DFT results

Q: What does r2SCAN+rVV10 give for a film of YNbO4(010) on TiS2(0001)?
A: The ideal work of separation (W_sep) is 0.26 J/m², the minimum interfacial distance is 2.89 Å and the interfacial dipole energy is -0.04 eV.

Q: What does r2SCAN+rVV10 give for a film of AgAuF4(112) on PbTi3O7(001)?
A: The ideal work of separation (W_sep) is 0.85 J/m², the minimum interfacial distance is 2.18 Å and the interfacial dipole energy is 0.21 eV.

Q: What does r2SCAN+rVV10 give for Cr(110) in contact with YTaO4(010) (M′-fergusonite structure) (remark: this method failed a lab check: a work of adhesion's change between two substrates)?
A: The separation work is 1.57 J/m², the work of adhesion (capped at twice the metal surface energy) is 1.57 J/m² and the equilibrium wetting angle θeq is 120 °.

Q: What does r2SCAN+rVV10 give for a film of CuAlSe2(101) on CuInSe2(101), coincidence cell 2?
A: The ideal work of adhesion is 0.61 J/m², the minimum distance across the interface is 2.34 Å and the dipole at the interface is -0.17 eV.

Q: What does r2SCAN+rVV10 give for Pm-3m TiRu(100) on P6/mmm YB2(10-11)?
A: The ideal work of separation (W_sep) is 3.99 J/m², the minimum interfacial distance is 2.06 Å and the contact potential across the interface is 0.56 eV.

Q: What does r2SCAN+rVV10 give for F-43m CdS(110) on F-43m NbFeSb(110)?
A: The ideal work of separation (W_sep) is 1.94 J/m², the minimum interfacial distance is 2.25 Å and the interfacial dipole energy is 0.26 eV.

Q: What does r2SCAN+rVV10 give for a film of PdCoO2(01-12) on NbRuSb(110) (remark: this method failed a lab check: work of separation)?
A: The ideal work of separation (W_sep) is 2.85 J/m².

Task: estimate the r2SCAN+rVV10 result for a film of TiTe2(0001) on Sc3InN(100).
Answer: ideal work of separation (W_sep) 1.45 J/m², minimum interfacial distance 2.85 Å and contact potential across the interface 1.56 eV

Q: What does r2SCAN+rVV10 give for Ru(0001) on CaWO4(001) (scheelite structure) (remark: this method failed a lab check: a work of adhesion's change between two substrates)?
A: The separation work is 0.96 J/m², the work of adhesion (capped at twice the metal surface energy) is 0.96 J/m² and the equilibrium wetting angle θeq is 135 °.

Task: estimate the r2SCAN+rVV10 result for a film of Cr(110) on HfMo2(110).
Answer: ideal work of separation (W_sep) 4.30 J/m², minimum interfacial distance 2.60 Å and contact potential across the interface 0.32 eV

Task: estimate the r2SCAN+rVV10 result for a film of TaO2(100) on cubic BN(110) (remark: this method failed a lab check: work of separation).
Answer: ideal work of separation (W_sep) 1.60 J/m²

Task: estimate the r2SCAN+rVV10 result for Fe(110) in contact with Sr-terminated SrSnO3(010) (orthorhombic perovskite structure) (remark: this method failed a lab check: a work of adhesion's change between two substrates).
Answer: separation work 1.24 J/m², work of adhesion (capped at twice the metal surface energy) 1.24 J/m² and equilibrium wetting angle θeq 124 °

Task: estimate the r2SCAN+rVV10 result for a film of P(010) on InGaO3(10-12).
Answer: ideal work of separation (W_sep) 0.62 J/m², minimum interfacial distance 1.57 Å and interfacial dipole energy -0.91 eV

Task: estimate the r2SCAN+rVV10 result for P63/mmc PtSn(10-10) on P63/mmc GaSe(0001) (remark: this method failed a lab check: work of separation).
Answer: ideal work of separation (W_sep) 0.29 J/m²

Task: estimate the r2SCAN+rVV10 result for a film of GdAlO3(001) on LiCl(100).
Answer: ideal work of separation (W_sep) 0.77 J/m², minimum interfacial distance 1.91 Å and interfacial dipole energy 0.09 eV

Q: What does r2SCAN+rVV10 give for a film of tetragonal ZrO2(100) on cubic BN(110)?
A: The ideal work of separation (W_sep) is 2.44 J/m², the minimum interfacial distance is 1.53 Å and the interfacial dipole energy is -2.71 eV.